Computed values

crystal & case & method & remark & reduction in lattice thermal conductivity at 300 K [%] & 1/κ$_{defective}$ − 1/κ$_{pristine}$ at 300 K [m K/kW] \\
\hline
4H-carborundum & Mn incorporated on the Si sublattice (MnSi), 4H, site Si_k, q = -2, 2S = 5, n$_{def}$ = 1 × 10²⁰ cm⁻³, no phonon-carrier scattering, directional avg. & r²SCAN + T-matrix and Boltzmann transport & this method missed its lab check on dopants that give free carriers; the defect's scattering is probably a little low; leaves out scattering by the defect's spin or reorientation & 51 & 2.4 \\